Calculated properties

Y2Fe3CoGe4 [#21] / MACE-MPA-0 (machine-learned potential) (remark: without LO-TO splitting) / ω_max(Γ): 259 cm-1
TlInF6 [R-3] / SevenNet-0 (machine-learned potential) / Voigt–Reuss–Hill shear modulus: 15.49 GPa / VRH Young's modulus: 36.54 GPa / single-crystal elastic constant C11: 33.57 GPa / single-crystal elastic constant C12: 0.20 GPa / single-crystal elastic constant C13: 18.83 GPa / single-crystal elastic constant C33: 48.39 GPa
ordered Al0.5In1.5Ge2O7 [#166] / DFT-HSE06 / calculated electronic band gap: 3.36 eV
MnWP2 [#194] / SevenNet-0 (machine-learned potential) / formation energy from the elements: -0.51 eV/atom
SrHg2InBi [C2/m], -1% biaxial strain in the (010) plane / DFT-PBEsol (remark: doubtful) / near-Fermi-level density of states (DOS, window half-width ≈ 0.2 eV): 0.236 states/eV per atom
NaAc2FeSe6 [#225] / DFT-r2SCAN / near-Fermi-level density of states (DOS, window half-width ≈ 0.2 eV): 0.409 states/eV per atom / max. atomic spin moment ms: 2.963 μB
ordered AlAs0.8Sb0.2 [#82] / DFT-PBEsol / calculated lowest direct bandgap: 1.639 eV
face-centered cubic Ar, under an applied pressure of 2 GPa / rMGGAC / reciprocal of the direction-averaged inverse hole effective mass: 2.160 m₀
TiFe3Tl2 [#123] / BLYP (remark: doubtful) / near-Fermi-level density of states (DOS, window half-width ≈ 0.2 eV): 0.878 states/eV per atom / DOS spin polarization near EF: -48.91 % / max. atomic spin moment ms: 2.472 μB
ordered Ti4Si0.5Ge0.5C2S [#44] / WC / near-Fermi-level density of states (DOS, window half-width ≈ 0.4 eV): 0.371 states/eV per atom
CrAu2 [#62] / DFT (LDA) (remark: not the ground state) / net magnetic moment μ: 1.22 μB per atom
MnFeCoNi [#47] / DFT-PBEsol / formation energy from the elements: 0.02 eV/atom
PbCa2CuSi2O8 [#164] / BLYP (remark: doubtful: it includes the strain energy of another functional's geometry) / formation energy from the elements: -2.40 eV/atom
Hf2Ti2Al3 [#191], uniaxial strain ε = +1.5% along [1-100] / SCAN+rVV10 / near-Fermi-level density of states (DOS, window half-width ≈ 0.2 eV): 0.470 states/eV per atom / strain energy per atom: 2.585 meV/atom / σ (uniaxial, tension positive): 3.115 GPa
Sr2CaNP [#74], using the Sr2CaNAs cell parameters / DFT-HSE06 / electron band mass: 0.24 m₀
Li8Sn [#139] / DFT-HSE06 / near-Fermi-level density of states (DOS, window half-width ≈ 0.2 eV): 0.292 states/eV per atom
C8H5IN2O6 [#2] / v2-sregTM (remark: doubtful) / reciprocal of the direction-averaged inverse hole effective mass: 7.137 m₀
RbAlP [#12] / DFT-HSE06 / d_min(Rb–first shell): 3.194 Å / maximum first-shell Rb–neighbour separation r_max: 3.956 Å
LaAuZn2Si [#44] / mBEEF / calculated electronic band gap: 0.00 eV
MnFe3Pd3Ni [#25], under an applied pressure of 4 GPa / DFT-r2SCAN / calculated electronic band gap: 0.00 eV
TlKIn2O2 [Cm] / LAK / near-Fermi-level density of states (DOS, window half-width ≈ 0.2 eV): 0.082 states/eV per atom
ordered ZrRu2Sn0.25Ge0.75 [#221] / DFT-r2SCAN / density ρ: 10.04 g/cm3 / mean nearest-neighbour distance: 2.710 Å / a-axis lattice constant: 6.298 Å / average distance from the Zr site to its 8 nearest neighbors: 2.727 Å
Cs3RbK2P2 [P3m1] / PET-MAD-S 1.6 (machine-learned potential) / single-crystal elastic constant C44: 6.66 GPa / VRH Poisson's ratio: 0.293 / longitudinal sound speed in the polycrystalline material: 2.695 km/s / shear sound speed (polycrystalline): 1.458 km/s / ΘD (elastic): 140.3 K
Hf3Fe [P4/mmm] / MACE-MPA-0 (machine-learned potential) / ΘD (elastic): 222.3 K
Nb6NiAu [Pm-3] / DFT-HSE06 / calculated electronic band gap: 0.00 eV
Cu6GaSb [#25] / PET-OMat-S (machine-learned potential) / bulk modulus K: 105 GPa
RbPtO6I [#149] / TM (remark: doubtful) / electron band mass: 2.07 m₀
Ca2ZnCuO4 [#65] / TPSS / calculated electronic band gap: 0.00 eV
DyCuPb [#216] / DFT-PBEsol (remark: doubtful; without LO-TO splitting) / ω_max(Γ): 150 cm-1
MnFe11Pt4Pd2Ni2 [I4mm] / DFT-PBEsol / calculated electronic band gap: 0.00 eV
In2ScB2N5 [Cm] / DFT-HSE06 / calculated lowest direct bandgap: 2.515 eV
PAt3 [R-3] / HSE06+D3(BJ) / calculated electronic band gap: 2.21 eV